Calculated properties

An atomically thin sheet of brucite-type H₂FeO₂ (1 layer) was studied in rev-vdW-DF2, where its cleavage energy E_cl equals 0.53 J/m^2.
Pb₈PtNiRh₂ (space group P422, No. 89) was studied in PET-OMat-S (machine-learned potential), where its formation enthalpy equals -0.04 eV atom⁻¹.
A neutral S vacancy in WMoS2Te2 (space group P-6m2) (24-atom cell, from the pure elements) was studied in rev-vdW-DF2, where its energy of formation equals 3.58 eV.
A (0001) slab of hexagonal Rb₃Sb (space group P6₃/mmc, No. 194) (11.1 Å film) was studied in PW91, where its electron affinity equals 0.73 eV. Experiment gives Rb3Sb (cubic) an electron affinity of 1.2 eV (p-type).
Within EAM (force field), AuPt₃ (space group Pm3̄m, No. 221) is found to have a Hill-averaged shear modulus G_H of 47.36 GPa, a Young's modulus (Voigt–Reuss–Hill average) of 130.2 GPa, an alloy formation energy referenced to the Fm3̄m phases of platinum and gold of 65.53 meV/atom, a VRH Poisson's ratio of 0.375, a longitudinal wave speed c_L in a polycrystal of 3.429 km/s and a transverse acoustic velocity v_T in polycrystalline form of 1.534 km/s.
The neutral oxygen vacancy (site 2 of 3) in β-Ga₂O₃ (30-atom cell) was studied in PBE0@PBE, where its calculated largest energy gap near the Fermi level equals 3.615 eV and its calculated highest occupied to lowest unoccupied eigenvalue gap equals 3.615 eV. When undoped Ga2O3 (C2/m) is measured, the band gap is 4.9 eV (direct).
Within PBE, a (110) slab of Al₂CoRh (space group P4/mmm, No. 123) (8.3 Å film) is found to have a D(E) averaged from about 0.2 eV below to about 0.2 eV above E_F of 0.503 states/eV per atom, a spin polarisation of the electronic states near the Fermi level of -19.27 % and a largest single-site spin moment (m_max) of 0.473 μ_B.
A (112̄0) slab of NiAs-type CrTe (8.1 Å film) was studied in LDA, where its work function equals 4.47 eV.
A (010) slab of orthorhombic PtSi (space group Pnma, No. 62) (3.6 Å film) was studied in PBE (remark: doubtful), where its D(E) averaged from about 0.4 eV below to about 0.4 eV above E_F equals 0.535 states/eV per atom.
A (001) slab of C11b CuHf₂ (5.6 Å film) was studied in WC, where its D(E) averaged from about 0.2 eV below to about 0.2 eV above E_F equals 2.325 states/eV per atom.
InGaO₃ (space group R3c, No. 161) was studied in PBE, where its lattice parameter along the a axis equals 5.324 angstrom and its lattice parameter c equals 14.02 angstrom.
Within SevenNet-l3i5 (machine-learned potential), Ti₂EuSrO₆ (space group Fm3̄m, No. 225) is found to have a Debye temperature from elastic wave velocities of 584.8 K.
The (001) surface of FeB-type TiSi (space group Pnma) (10.0 Å film) was studied in PBE, where its work function equals 4.08 eV.
Fe substituting for Co (site 4 of 4) in Co8GeSi7 (space group R3) (1 in 16) was studied in PBEsol, where its lattice parameter along the a axis equals 6.234 angstrom, its lattice parameter c equals 15.31 angstrom, its average of the 13 shortest interatomic distances from the doping site equals 2.525 angstrom and its change in cell volume per atom equals 0.139 %.
Within PBE, a (001) slab of Ni (7.0 Å film) is found to have a γ_surf of 2.25 J/m^2. Measurements on Ni (Fm-3m) find a mean surface energy of 2.28 J/m² (crystal-vapor).
An atomically thin sheet of SnCaF₂I₂ (space group P4mm, No. 99) (1 layer) was studied in HSE06@PBE, where its calculated E_gap equals 3.16 eV.
Within LDA, a (101̄0) slab of Mg₆S₃Te₂Se (space group P31m, No. 157) (6.4 Å film) is found to have an ionization energy of 6.11 eV.
The (11-20) surface of Sn5SSe4 (space group R-3m) (4.2 Å film) was studied in PBE, where its ionization energy equals 4.76 eV.
A neutral scandium-on-indium antisite defect in InSc₂YN₄ (space group I4̄m2, No. 119) (32-atom cell) was studied in PBE, where its average outward displacement of the defect's nearest neighbors equals -0.071 angstrom and its largest host-atom relaxation distance equals 0.076 angstrom.
Within MACE-MPA-0+D3(BJ) (machine-learned potential), a (101̄0) slab of wurtzite CdTe (16.2 Å film) is found to have a γ_surf of 0.30 J/m^2.
L11 CuNi (space group R3̄m, No. 166) was studied in PBEsol (remark: doubtful), where its D(E) averaged from about 0.2 eV below to about 0.2 eV above E_F equals 0.922 states/eV per atom.
Within SevenNet-l3i5+D3(BJ) (machine-learned potential), Nb₂Ta₂Sr₅O₁₅ (space group P3̄m1, No. 164) is found to have a formation enthalpy of -3.02 eV atom⁻¹.
Within PBE, the (0001) surface of Fe3Co2 (space group R-3m) (12.3 Å film) is found to have an avg. NN distance r_NN of 2.392 angstrom, a film thickness (nucleus to nucleus) of 11.12 angstrom and a closest atom–atom distance of 2.282 angstrom.
Within MACE-MPA-0 (machine-learned potential), the (100) surface of Mg4ZnO5 (space group C2/m) (17.2 Å film) is found to have a γ_surf of 2.52 J/m^2.